Relaxed structures from a DFT study of Al(N(CH3)2)2I adsorbed on Al/Cu-terminated η2-CuAl(001) (axes b < c < a)

They can include metastable forms and reference structures, such as a clean host or a free molecule. Learned potentials proposed many of the starting structures, and made any amorphous part.

A slab (Al61C4Cu55H12IN2), relaxed in rev-vdW-DF2 with the first 80 atoms held:
135
Lattice="11.861 0 0 -5.7262 10.3872 0 0 0 30" pbc="T T F"
Al 3.222 1.439 6
Cu 5.719 1.651 6.026
Al -0.295 3.516 6
Cu 2.202 3.728 6.026
Al 8.048 5.594 6
Cu -1.315 5.806 6.026
Al 4.531 7.671 6
Cu 7.028 7.883 6.026
Al 1.013 9.749 6
Cu 3.511 9.961 6.026
Al 8.217 1.863 6.053
Al 4.699 3.94 6.053
Al 1.182 6.018 6.053
Al -2.335 8.095 6.053
Al 6.008 10.173 6.053
Cu 1.074 1.818 7.314
Cu 9.417 3.895 7.314
Cu 5.9 5.973 7.314
Cu 2.382 8.05 7.314
Cu -1.135 10.128 7.314
Cu 10.333 1.429 7.399
Cu 6.815 3.507 7.399
Cu 3.298 5.584 7.399
Cu -0.219 7.662 7.399
Cu -3.737 9.739 7.399
Al 5.745 1.694 8.638
Al 2.228 3.772 8.638
Al -1.29 5.849 8.638
Al 7.054 7.926 8.638
Al 3.536 10.004 8.638
Al 2.954 0.985 8.86
Al -0.563 3.063 8.86
Al 7.78 5.14 8.86
Al 4.263 7.217 8.86
Al 0.745 9.295 8.86
Al 0.163 0.276 9.083
Al 8.507 2.353 9.083
Al 4.989 4.431 9.083
Al 1.472 6.508 9.083
Al -2.046 8.586 9.083
Cu 7.436 0.541 10.321
Cu 3.919 2.618 10.321
Cu 0.401 4.696 10.321
Cu -3.116 6.773 10.321
Cu 5.227 8.851 10.321
Cu 4.834 0.152 10.406
Cu 1.317 2.229 10.406
Cu -2.201 4.307 10.406
Cu 6.143 6.384 10.406
Cu 2.625 8.462 10.406
Al 9.552 0.107 11.668
Cu 0.189 0.319 11.694
Al 2.686 0.531 11.72
Al 6.035 2.185 11.668
Cu 8.532 2.397 11.694
Al -0.832 2.608 11.72
Al 2.517 4.262 11.668
Cu 5.015 4.474 11.694
Al 7.512 4.686 11.72
Al -1 6.34 11.668
Cu 1.497 6.551 11.694
Al 3.995 6.763 11.72
Al -4.518 8.417 11.668
Cu -2.02 8.629 11.694
Al 0.477 8.841 11.72
Cu 7.404 0.486 12.982
Cu 3.886 2.564 12.982
Cu 0.369 4.641 12.982
Cu -3.148 6.718 12.982
Cu 5.195 8.796 12.982
Cu 4.802 0.097 13.067
Cu 1.284 2.175 13.067
Cu -2.233 4.252 13.067
Cu 6.111 6.33 13.067
Cu 2.593 8.407 13.067
Al 0.214 0.362 14.305
Al 8.557 2.44 14.305
Al 5.04 4.517 14.305
Al 1.523 6.595 14.305
Al -1.995 8.672 14.305
Al 5.781 1.772 14.54
Al 7.105 7.995 14.54
Al 3.572 10.065 14.546
Al 2.263 3.813 14.575
Al -1.271 5.9 14.575
Al 3.005 1.019 14.733
Al -0.537 3.107 14.734
Al 7.785 5.201 14.733
Al 4.299 7.272 14.757
Al 0.776 9.353 14.757
Cu 10.258 1.303 16.037
Cu 6.751 3.378 16.072
Cu 3.222 5.451 16.081
Cu -0.299 7.531 16.081
Cu -3.818 9.621 16.072
Cu 7.711 1.014 16.196
Cu 4.17 3.105 16.234
Cu 0.672 5.155 16.169
Cu -2.812 7.228 16.234
Cu 5.509 9.32 16.196
Al 1.947 7.312 16.999
Al 0.607 1.066 17.123
Al 8.983 3.123 17.124
Al 5.45 5.187 17.092
Al -1.606 9.354 17.092
Cu 3.04 1.185 17.217
Cu -0.462 3.236 17.209
Cu 7.913 5.312 17.218
Al 5.516 1.348 17.321
Cu 4.386 7.408 17.257
Al 6.861 7.56 17.321
Cu 0.852 9.495 17.257
Al 3.34 9.673 17.35
Al 2.038 3.5 17.556
Al -1.436 5.553 17.556
H 2.358 5.986 19.426
H 0.591 7.031 19.423
Al -0.079 3.884 19.46
N 1.92 3.898 19.538
N -1.029 5.643 19.538
H 3.713 4.973 19.94
H -0.947 7.733 19.938
H 1.969 1.808 20.005
H 8.976 4.684 20.005
C 2.62 5.105 20.026
C -0.306 6.837 20.024
H 3.543 2.644 20.115
H -2.908 6.465 20.115
C 2.46 2.743 20.308
C -2.301 5.564 20.308
H 2.377 5.301 21.085
H -0.017 6.72 21.083
I -0.917 2.471 21.444
H 2.292 2.887 21.387
H -2.094 5.486 21.387

A slab (Al61C4Cu55H12IN2), relaxed in rev-vdW-DF2 with the first 80 atoms held:
135
Lattice="11.861 0 0 -5.7262 10.3872 0 0 0 30" pbc="T T F"
Al 3.222 1.439 6
Cu 5.719 1.651 6.026
Al -0.295 3.516 6
Cu 2.202 3.728 6.026
Al 8.048 5.594 6
Cu -1.315 5.806 6.026
Al 4.531 7.671 6
Cu 7.028 7.883 6.026
Al 1.013 9.749 6
Cu 3.511 9.961 6.026
Al 8.217 1.863 6.053
Al 4.699 3.94 6.053
Al 1.182 6.018 6.053
Al -2.335 8.095 6.053
Al 6.008 10.173 6.053
Cu 1.074 1.818 7.314
Cu 9.417 3.895 7.314
Cu 5.9 5.973 7.314
Cu 2.382 8.05 7.314
Cu -1.135 10.128 7.314
Cu 10.333 1.429 7.399
Cu 6.815 3.507 7.399
Cu 3.298 5.584 7.399
Cu -0.219 7.662 7.399
Cu -3.737 9.739 7.399
Al 5.745 1.694 8.638
Al 2.228 3.772 8.638
Al -1.29 5.849 8.638
Al 7.054 7.926 8.638
Al 3.536 10.004 8.638
Al 2.954 0.985 8.86
Al -0.563 3.063 8.86
Al 7.78 5.14 8.86
Al 4.263 7.217 8.86
Al 0.745 9.295 8.86
Al 0.163 0.276 9.083
Al 8.507 2.353 9.083
Al 4.989 4.431 9.083
Al 1.472 6.508 9.083
Al -2.046 8.586 9.083
Cu 7.436 0.541 10.321
Cu 3.919 2.618 10.321
Cu 0.401 4.696 10.321
Cu -3.116 6.773 10.321
Cu 5.227 8.851 10.321
Cu 4.834 0.152 10.406
Cu 1.317 2.229 10.406
Cu -2.201 4.307 10.406
Cu 6.143 6.384 10.406
Cu 2.625 8.462 10.406
Al 9.552 0.107 11.668
Cu 0.189 0.319 11.694
Al 2.686 0.531 11.72
Al 6.035 2.185 11.668
Cu 8.532 2.397 11.694
Al -0.832 2.608 11.72
Al 2.517 4.262 11.668
Cu 5.015 4.474 11.694
Al 7.512 4.686 11.72
Al -1 6.34 11.668
Cu 1.497 6.551 11.694
Al 3.995 6.763 11.72
Al -4.518 8.417 11.668
Cu -2.02 8.629 11.694
Al 0.477 8.841 11.72
Cu 7.404 0.486 12.982
Cu 3.886 2.564 12.982
Cu 0.369 4.641 12.982
Cu -3.148 6.718 12.982
Cu 5.195 8.796 12.982
Cu 4.802 0.097 13.067
Cu 1.284 2.175 13.067
Cu -2.233 4.252 13.067
Cu 6.111 6.33 13.067
Cu 2.593 8.407 13.067
Al 0.214 0.362 14.305
Al 8.557 2.44 14.305
Al 5.04 4.517 14.305
Al 1.523 6.595 14.305
Al -1.995 8.672 14.305
Al 5.783 1.752 14.531
Al -1.236 5.925 14.519
Al 7.082 7.984 14.533
Al 3.577 10.069 14.541
Al 2.261 3.842 14.557
Al 2.992 1.004 14.706
Al 7.807 5.192 14.744
Al 0.78 9.331 14.723
Al -0.553 3.157 14.809
Al 4.279 7.259 14.764
Cu 10.253 1.307 16.089
Cu 4.177 3.056 16.143
Cu 6.738 3.369 16.054
Cu 3.157 5.465 16.146
Cu -0.261 7.507 16.053
Cu -3.834 9.591 16.056
Cu 7.705 0.988 16.171
Cu 0.687 5.121 16.207
Cu -2.862 7.208 16.169
Cu 5.473 9.299 16.193
Al -1.605 9.297 17.045
Al 0.614 1.042 17.086
Al 5.412 5.172 17.052
Cu 3.078 1.099 17.172
Al 8.92 3.064 17.152
Cu 0.832 9.466 17.197
Al 5.521 1.326 17.306
Cu 7.855 5.296 17.254
Al -1.554 5.443 17.269
Cu 4.317 7.372 17.267
Al 6.811 7.544 17.311
Al 3.26 9.561 17.281
Cu -0.45 3.259 17.371
Al 2.107 3.342 17.459
Al 1.764 7.137 17.523
H -0.923 7.239 19.245
Al 0.56 4.795 19.292
N 2.165 3.659 19.438
H 3.838 4.973 19.354
N 1.148 6.684 19.406
H 0.185 8.575 19.665
H 4.217 3.299 19.825
C -0.026 7.502 19.827
H 2.609 1.635 19.949
H 0.861 2.02 19.898
C 3.48 4.115 19.937
H 3.203 6.686 20.03
C 1.851 2.405 20.18
C 2.222 7.014 20.388
H 2.27 8.108 20.515
H -0.246 7.324 20.891
H 3.428 4.393 21.003
H 1.845 2.604 21.264
I -0.87 4.392 21.411
H 2.009 6.559 21.37

A slab (Al61C4Cu55H12IN2), relaxed in rev-vdW-DF2 with the first 80 atoms held:
135
Lattice="11.861 0 0 -5.7262 10.3872 0 0 0 30" pbc="T T F"
Al 3.222 1.439 6
Cu 5.719 1.651 6.026
Al -0.295 3.516 6
Cu 2.202 3.728 6.026
Al 8.048 5.594 6
Cu -1.315 5.806 6.026
Al 4.531 7.671 6
Cu 7.028 7.883 6.026
Al 1.013 9.749 6
Cu 3.511 9.961 6.026
Al 8.217 1.863 6.053
Al 4.699 3.94 6.053
Al 1.182 6.018 6.053
Al -2.335 8.095 6.053
Al 6.008 10.173 6.053
Cu 1.074 1.818 7.314
Cu 9.417 3.895 7.314
Cu 5.9 5.973 7.314
Cu 2.382 8.05 7.314
Cu -1.135 10.128 7.314
Cu 10.333 1.429 7.399
Cu 6.815 3.507 7.399
Cu 3.298 5.584 7.399
Cu -0.219 7.662 7.399
Cu -3.737 9.739 7.399
Al 5.745 1.694 8.638
Al 2.228 3.772 8.638
Al -1.29 5.849 8.638
Al 7.054 7.926 8.638
Al 3.536 10.004 8.638
Al 2.954 0.985 8.86
Al -0.563 3.063 8.86
Al 7.78 5.14 8.86
Al 4.263 7.217 8.86
Al 0.745 9.295 8.86
Al 0.163 0.276 9.083
Al 8.507 2.353 9.083
Al 4.989 4.431 9.083
Al 1.472 6.508 9.083
Al -2.046 8.586 9.083
Cu 7.436 0.541 10.321
Cu 3.919 2.618 10.321
Cu 0.401 4.696 10.321
Cu -3.116 6.773 10.321
Cu 5.227 8.851 10.321
Cu 4.834 0.152 10.406
Cu 1.317 2.229 10.406
Cu -2.201 4.307 10.406
Cu 6.143 6.384 10.406
Cu 2.625 8.462 10.406
Al 9.552 0.107 11.668
Cu 0.189 0.319 11.694
Al 2.686 0.531 11.72
Al 6.035 2.185 11.668
Cu 8.532 2.397 11.694
Al -0.832 2.608 11.72
Al 2.517 4.262 11.668
Cu 5.015 4.474 11.694
Al 7.512 4.686 11.72
Al -1 6.34 11.668
Cu 1.497 6.551 11.694
Al 3.995 6.763 11.72
Al -4.518 8.417 11.668
Cu -2.02 8.629 11.694
Al 0.477 8.841 11.72
Cu 7.404 0.486 12.982
Cu 3.886 2.564 12.982
Cu 0.369 4.641 12.982
Cu -3.148 6.718 12.982
Cu 5.195 8.796 12.982
Cu 4.802 0.097 13.067
Cu 1.284 2.175 13.067
Cu -2.233 4.252 13.067
Cu 6.111 6.33 13.067
Cu 2.593 8.407 13.067
Al 0.214 0.362 14.305
Al 8.557 2.44 14.305
Al 5.04 4.517 14.305
Al 1.523 6.595 14.305
Al -1.995 8.672 14.305
Al 5.797 1.783 14.507
Al 2.263 3.837 14.514
Al -1.249 5.912 14.513
Al 7.107 8.015 14.507
Al 3.552 10.031 14.612
Al -0.548 3.089 14.697
Al 4.319 7.229 14.728
Al 0.728 9.349 14.728
Al 2.981 1.018 14.753
Al 7.795 5.179 14.753
Cu 7.699 0.951 16.136
Cu 10.259 1.304 16.065
Cu 4.164 3.033 16.143
Cu 6.787 3.322 16.116
Cu 3.211 5.428 16.057
Cu -2.872 7.189 16.143
Cu -0.314 7.51 16.057
Cu 5.459 9.279 16.136
Cu -3.884 9.625 16.116
Cu 0.661 5.136 16.155
Al 5.406 5.098 17.116
Al 1.905 7.242 17.116
Al -1.662 9.273 17.116
Al 5.49 1.273 17.234
Cu -0.479 3.204 17.15
Al 1.947 3.305 17.225
Al -1.563 5.378 17.225
Cu 4.351 7.34 17.21
Al 6.808 7.5 17.233
Cu 0.81 9.432 17.211
Cu 3.002 1.116 17.255
Cu 7.871 5.245 17.255
Al 0.443 0.879 17.528
Al 8.9 2.89 17.528
Al 3.324 9.644 17.538
N -0.01 0.63 19.474
H 7.079 1.257 19.515
N 8.902 2.373 19.475
H 6.023 8.882 19.514
Al 9.854 0.618 19.552
H 6.884 3.032 19.719
H -4.187 9.565 19.717
H 0.428 2.671 19.927
H -1.38 3.74 19.925
C 7.513 2.16 19.974
C -5.255 9.696 19.973
H 1.744 1.533 20.298
C 0.649 1.668 20.314
C 9.495 3.45 20.313
H 8.85 4.346 20.296
H 7.511 2.019 21.066
H 6.484 9.627 21.064
H 0.297 1.59 21.357
H 9.596 3.106 21.356
I 3.66 10.214 21.983

A slab (Al61C4Cu55H12IN2), relaxed in rev-vdW-DF2 with the first 80 atoms held:
135
Lattice="11.861 0 0 -5.7262 10.3872 0 0 0 30" pbc="T T F"
Al 3.222 1.439 6
Cu 5.719 1.651 6.026
Al -0.295 3.516 6
Cu 2.202 3.728 6.026
Al 8.048 5.594 6
Cu -1.315 5.806 6.026
Al 4.531 7.671 6
Cu 7.028 7.883 6.026
Al 1.013 9.749 6
Cu 3.511 9.961 6.026
Al 8.217 1.863 6.053
Al 4.699 3.94 6.053
Al 1.182 6.018 6.053
Al -2.335 8.095 6.053
Al 6.008 10.173 6.053
Cu 1.074 1.818 7.314
Cu 9.417 3.895 7.314
Cu 5.9 5.973 7.314
Cu 2.382 8.05 7.314
Cu -1.135 10.128 7.314
Cu 10.333 1.429 7.399
Cu 6.815 3.507 7.399
Cu 3.298 5.584 7.399
Cu -0.219 7.662 7.399
Cu -3.737 9.739 7.399
Al 5.745 1.694 8.638
Al 2.228 3.772 8.638
Al -1.29 5.849 8.638
Al 7.054 7.926 8.638
Al 3.536 10.004 8.638
Al 2.954 0.985 8.86
Al -0.563 3.063 8.86
Al 7.78 5.14 8.86
Al 4.263 7.217 8.86
Al 0.745 9.295 8.86
Al 0.163 0.276 9.083
Al 8.507 2.353 9.083
Al 4.989 4.431 9.083
Al 1.472 6.508 9.083
Al -2.046 8.586 9.083
Cu 7.436 0.541 10.321
Cu 3.919 2.618 10.321
Cu 0.401 4.696 10.321
Cu -3.116 6.773 10.321
Cu 5.227 8.851 10.321
Cu 4.834 0.152 10.406
Cu 1.317 2.229 10.406
Cu -2.201 4.307 10.406
Cu 6.143 6.384 10.406
Cu 2.625 8.462 10.406
Al 9.552 0.107 11.668
Cu 0.189 0.319 11.694
Al 2.686 0.531 11.72
Al 6.035 2.185 11.668
Cu 8.532 2.397 11.694
Al -0.832 2.608 11.72
Al 2.517 4.262 11.668
Cu 5.015 4.474 11.694
Al 7.512 4.686 11.72
Al -1 6.34 11.668
Cu 1.497 6.551 11.694
Al 3.995 6.763 11.72
Al -4.518 8.417 11.668
Cu -2.02 8.629 11.694
Al 0.477 8.841 11.72
Cu 7.404 0.486 12.982
Cu 3.886 2.564 12.982
Cu 0.369 4.641 12.982
Cu -3.148 6.718 12.982
Cu 5.195 8.796 12.982
Cu 4.802 0.097 13.067
Cu 1.284 2.175 13.067
Cu -2.233 4.252 13.067
Cu 6.111 6.33 13.067
Cu 2.593 8.407 13.067
Al 0.214 0.362 14.305
Al 8.557 2.44 14.305
Al 5.04 4.517 14.305
Al 1.523 6.595 14.305
Al -1.995 8.672 14.305
Al 5.777 1.783 14.504
Al 2.268 3.848 14.536
Al -1.24 5.932 14.52
Al 7.088 8 14.527
Al 3.573 10.031 14.568
Al 4.301 7.23 14.711
Al 2.989 1.039 14.756
Al -0.53 3.118 14.765
Al 7.815 5.191 14.761
Al 0.749 9.352 14.768
Cu 7.703 0.954 16.122
Cu 10.241 1.285 16.081
Cu 6.72 3.365 16.078
Cu 3.172 5.469 16.097
Cu -0.265 7.507 16.078
Cu -3.809 9.6 16.064
Cu 4.175 3.058 16.18
Cu 0.662 5.148 16.197
Cu -2.863 7.219 16.177
Cu 5.476 9.313 16.188
Al 0.597 0.998 17.108
Al 8.927 3.09 17.081
Al 5.387 5.179 17.088
Al -1.602 9.288 17.133
Cu 4.304 7.408 17.17
Cu 3.06 1.133 17.261
Al 5.53 1.29 17.296
Cu -0.472 3.217 17.266
Al 2.001 3.383 17.307
Cu 7.847 5.308 17.267
Al -1.541 5.454 17.262
Al 6.792 7.552 17.293
Cu 0.839 9.456 17.268
Al 1.832 7.138 17.501
Al 3.347 9.681 17.509
H 7.979 1.453 19.407
H -0.529 7.085 19.512
N 1.604 7.078 19.511
Al 1.53 9.066 19.532
N 3.298 9.983 19.496
H 9.753 1.593 19.64
H 0.222 5.473 19.746
H 3.66 6.622 19.82
C 8.854 1.01 19.909
H 4.684 8.419 19.903
C 0.305 6.547 19.991
H 2.547 5.272 20.134
H 5.334 10.059 20.115
C 2.678 6.365 20.238
C 4.438 9.428 20.259
H 8.691 1.081 20.997
H 0.209 6.676 21.081
H 2.658 6.614 21.313
H 4.207 9.394 21.337
I 0.375 9.768 21.708
